tetragonal FePt3 intermetallic in I4/mmm, tetragonal, (001) plane strained biaxially by -1.5%
functional: GGA-PBEsol
remark: doubtful
spin-orbit-induced magnetic anisotropy energy (positive for an easy axis): -0.080 meV atom⁻¹
E_MCA/V (easy axis positive): -0.903 MJ/m³
observed: FePt3 (chemically disordered, Fm-3m): magnetic anisotropy constant 0.006 MJ/m³ (film, uniaxial Ku, disordered by ion irradiation)

TiVS2Se2 in P-3m1, on the lattice of HfVS2Se2
functional: rVV10
remark: doubtful
spin-orbit-induced magnetic anisotropy energy (positive for an easy axis): -0.062 meV atom⁻¹